Task: estimate the PBEsol+DMFT result for Mo2TaB2(100) surface (P4/mbm) (6.1 Å slab).
Answer: largest lasting moment of a d shell in the paramagnet 0.145 μB, largest instantaneous moment of a d shell 1.763 μB and mass enhancement of the quasiparticles 1.068

Task: estimate the DFT-r2SCAN result for InCu2Ba(11-20) surface (R-3m) (9.0 Å slab).
Answer: mean distance to the nearest neighbour 2.709 Å, distance between the film's outermost nuclei 7.320 Å and shortest distance between two atoms 2.516 Å

Task: estimate the DFT-r2SCAN result for neutral V_Ca (13-fold site) in Mg4Ca3Ge4 (C2/m) (33-atom supercell, referenced to the pure elements).
Answer: defect formation energy 2.0 eV

Q: What does DFT (LDA) give for a neutral Te vacancy (site 2 of 2) in Cd2SeTe (Cm) (32-atom cell, from the pure elements) (remark: doubtful: it includes the strain energy of another functional's geometry)?
A: The defect formation energy is 3.0 eV.

Task: estimate the DFT-r2SCAN result for NbTa3Y2Ge4 (C222).
Answer: density 9.442 g/cm³, mean distance to the nearest neighbour 2.676 Å, lattice constant a 5.696 Å, lattice constant b 11.97 Å, lattice constant c 5.695 Å and mean distance from Ta to its 8 nearest neighbours 2.761 Å

Task: estimate the DFT-PBEsol result for Sb_P (site 2 of 4) in Al4Ga3P4As3 (R3m) (on 1 of 12 sublattice sites).
Answer: substitution energy 0.9 eV

Task: estimate the DFT-r2SCAN result for Ga_Ni in NiPd3Co2 (Cm) (on 1 of 6 sublattice sites) (remark: doubtful: the cells may differ in a second way, such as a distortion that only some of them made, so their differences needn't come from the stated change).
Answer: substitution energy -1.2 eV

Task: estimate the DFT-HSE06 result for neutral V_Mo (next to 3 Mo, 3 Ta and 2 Ti) in Mo3TaTi2 (P3m1) (36-atom supercell).
Answer: density of states within about 0.4 eV of the Fermi level 0.792 states/eV per atom

Q: What does DFT-r2SCAN give for the (100) surface of Co3B (Pnma) (5.1 Å film)?
A: The surface energy is 2.9 J/m2.

Task: estimate the DFT-HSE06 result for Ru_Pd in merenskyite (palladium ditelluride) (on 1 of 9 sublattice sites).
Answer: density of states within about 0.4 eV of the Fermi level 0.329 states/eV per atom

Q: What does DFT-PBEsol give for IrMgP (Pnma) (remark: without LO-TO splitting)?
A: The top optical phonon is 443 cm-1.

Q: What does DFT-PBEsol give for scandium sesquitelluride(010) surface (P21/m) (8.1 Å slab)?
A: The electron affinity is 4.5 eV.

Q: What does DFT-r2SCAN give for SnAu3Sc4 (R-3m)?
A: The lattice constant a is 4.809 Å, the lattice constant c is 24.43 Å, the density is 9.054 g/cm³, the mean distance to the nearest neighbour is 2.869 Å and the shortest distance between two atoms is 2.780 Å.

Task: estimate the DFT-HSE06 result for In3Ag2RhLa3(10-10) surface (P-62m) (19.5 Å slab).
Answer: density of states within about 0.2 eV of the Fermi level 0.683 states/eV per atom

Task: estimate the HSE12s result for a neutral Ru-on-Nb antisite in NbRuNiAl (I-4m2) (32-atom cell).
Answer: density of states within about 0.4 eV of the Fermi level 0.254 states/eV per atom

Task: estimate the DFT-r2SCAN result for the (11-20) surface of Ba2NiGe (R3m) (6.4 Å film).
Answer: mean distance to the nearest neighbour 2.773 Å, distance between the film's outermost nuclei 4.752 Å and shortest distance between two atoms 2.329 Å

Q: What does DFT-r2SCAN give for RuBa2NaO6(110) surface (Fm-3m) (11.6 Å slab)?
A: The surface energy is 0.7 J/m2.

Q: What does DFT-HSE06 give for S_F (site 2 of 3) in Y2FrF7 (Cmmm) (on 1 of 21 sublattice sites)?
A: The mean distance from the doped site to its 2 nearest neighbours is 2.702 Å and the change in volume per atom is 1.594 %.

Task: estimate the SevenNet-0 (machine-learned potential) result for Zr4AsSe3S2 (C2/m).
Answer: transverse speed of sound in a polycrystal 2.247 km/s and elastic Debye temperature 261.0 K

Q: What does HISS+SOC give for InKTe2(100) surface (I4/mcm) (17.1 Å slab)?
A: The ionization energy is 5.9 eV.

Q: What does DFT-r2SCAN give for InNiSc2(110) surface (P4/mmm) (11.2 Å slab)?
A: The density of states within about 0.2 eV of the Fermi level is 0.703 states/eV per atom.

Q: What does rVV10 give for a sheet of MoNbS3Se (Pm) (2-layer stack) (remark: doubtful)?
A: The work function is 5.9 eV.

Task: estimate the DFT-r2SCAN result for Ti2AgLi3K4S8 (P1).
Answer: onset of strong absorption (10 per μm) 2.646 eV, reflectance at 589 nm 18.35 %, refractive index at 589 nm 2.461, extinction coefficient at 589 nm 0.277, refractive index at 193 nm 1.834 and extinction coefficient at 193 nm 1.206

Q: What does r2SCAN+rVV10 give for a neutral C interstitial in CoNi2Sb (P4/mmm) (32-atom cell, from the pure elements)?
A: The defect formation energy is 0.4 eV.